First-principles data

formula & space group & case & theory & remark & mean outward shift of the defect site's first shell of neighbours [Å] & largest shift of a host atom [Å] \\
\hline
Ta2O5 & Pbam & neutral O vacancy (site 3 of 3), 28-atom cell & DFT (r2SCAN) & - & -0.247 & 0.434 \\
NaAlGe & P4/nmm & neutral Ge-on-Al antisite, 24-atom cell & DFT (PBE) & - & 0.035 & 0.058 \\
L10 PtPd & - & neutral point defect V$_\text{Pd}$, (001)-oriented, in-plane biaxial strain of -0.75%, supercell size 32 atoms & DFT (PBE) & - & -0.057 & 0.088 \\
Pb$_3$ZrTi$_2$O$_9$ & Cm, No. 8 & neutral point defect Zr$_\text{Pb}$ (5-fold site), cell size N$_{atoms}$ = 30 & DFT (PBEsol) & - & -0.164 & 0.626 \\
Ba$_3$HfNb$_2$O$_9$ & P4/mmm, No. 123 & neutral point defect V$_\text{Ba}$ (site 2 of 2), cell size N$_{atoms}$ = 30 & DFT (r2SCAN) & - & 0.029 & 0.081 \\
YScIn$_2$N$_4$ & Pmm2, No. 25 & neutral point defect V$_\text{N}$ (site 1 of 4), cell size N$_{atoms}$ = 32 & DFT (r2SCAN) & - & -0.006 & 0.099 \\
rhombohedral CrBr$_3$ & - & neutral point defect V$_\text{Cr}$, cell size N$_{atoms}$ = 32 & r2SCAN+rVV10 & - & 0.047 & 0.151 \\
ordered Sc$_{0.4}$In$_{0.2}$Al$_{0.4}$N & R3m, No. 160 & neutral point defect Sc$_\text{In}$, cell size N$_{atoms}$ = 40 & DFT (PBE) & - & -0.039 & 0.055 \\
HfTi2WSi8 & Pm & neutral Ti vacancy (site 1 of 2), 24-atom cell & DFT-LDA & - & -0.092 & 0.161 \\
In2Al2N3P & Cm & neutral P vacancy, 32-atom cell & DFT (PBEsol) & - & -0.149 & 0.439 \\
Si$_2$P$_2$O & Cmc2$_1$, No. 36 & neutral point defect V$_\text{P}$, cell size N$_{atoms}$ = 30 & DFT (PBE) & - & -0.355 & 0.724 \\
ordered Mg$_{0.5}$Cd$_{0.5}$Te & R3m, No. 160 & neutral point defect Cd$_\text{Te}$ (next to 3 Cd and 1 Mg), -2% biaxial strain in the (0001) plane (cubic {111}), 28-atom supercell & DFT (PBEsol) & - & -0.173 & 0.808 \\
SrFe2As2 & I4/mmm & neutral Sr vacancy, 25-atom cell & DFT (PBE) & doubtful & -0.014 & 0.097 \\
TiVO$_4$ & Cmmm, No. 65 & neutral point defect Va$_\text{Ti}$, cell size N$_{atoms}$ = 24 & DFT (PBE) & - & 0.191 & 0.256 \\
GeSiCSn & P3m1, No. 156 & neutral point defect V$_\text{Sn}$ (site 1 of 3), cell size N$_{atoms}$ = 36 & DFT (PBEsol) & - & 0.451 & 0.614 \\
Pt3Al & I4/mcm & neutral Al vacancy, 32-atom cell & DFT (PBEsol) & - & -0.017 & 0.238 \\